Simulation summary

Q: What does TASK give for a vacant O site near the amorphous HfO$_{2}$/monolayer WSe$_{2}$ interface (4.2 Å into the amorphous HfO2 from interface 2, at a site bonded to 3 Hf) (remark: one site in one model; one charge is only metastable; a nearby site is lower; a lower state of another sort isn't counted; not converged with the cell's size; a lower structure may be missing; the same calculation in HSE06 missed its lab check)?
A: The +2/0 transition energy above the valence-band top of single-layer WSe$_{2}$ is 1.52 eV.